- H-terminated Si(111) (initially one H per surface Si) with 7.8 H atoms per nm² replaced by Cl, recoil ejection of SiCl from the surface, 8.435 eV center-of-mass recoil of SiCl along the outward normal, with its Si atom 2.06 Å below the highest atom and 3 Si-Si bonds to the substrate, cell area 1.15 nm², T = 0 K, one trajectory: r²SCAN molecular dynamics Δz of SiCl at 10.16 fs 0.51 Å, Δz of SiCl at 21.43 fs 1.01 Å, Δz of SiCl at 36.61 fs 1.55 Å, Δz of SiCl at 53.55 fs 2.02 Å, Δz of SiCl at 78.44 fs 2.55 Å, Δz of SiCl at 106.33 fs 3.02 Å